Computed values

BiLuO8P2 (I-4m2) was studied in r²SCAN+rVV10, where its theoretical bandgap equals 5.4 eV.
Br6In2Zr (P21/c) was studied in r²SCAN+rVV10, where its density ρ equals 4.63 g/cc, its energy above the convex hull of competing phases equals -36 meV atom⁻¹ and its cohesive energy equals 3.48 eV per atom.